Calculated properties

| formula | symmetry | case | functional | remark | result |
|---|---|---|---|---|---|
| In3AsS3 | #8 | (201) face | r2SCAN+rVV10 | - | E_surf 0.55 J/m^2 |
| Sr10MnRu4O20 | #139 | - | DFT (r2SCAN) | the magnetic order is undecided | highest magnetic moment on any atom 2.70 μ_B; saturation magnetisation μ_0M_s 0.00 T; absolute spin polarisation at the Fermi level 0.00 %; min(E_non-FM) − E_FM -1 meV per magnetic atom |
| OsGa3 | P42/mnm | start: r²SCAN | G0W0@r2SCAN | - | G0W0-corrected r2SCAN minimum direct band gap 1.32 eV; G₀W₀/r²SCAN gap difference E_g(direct) − E_g(fundamental) 0.26 eV |
| VSiO3 | #148 | temperature: 300 | Boltzmann equation in the hybrid HSE06 | - | mean ratio of phonon linewidth to phonon frequency at room temperature from the Boltzmann equation with HSE06 force constants 0.73 %; coherence fraction κ_C/κ_L at room temperature (HSE06, BTE) 1.05 % |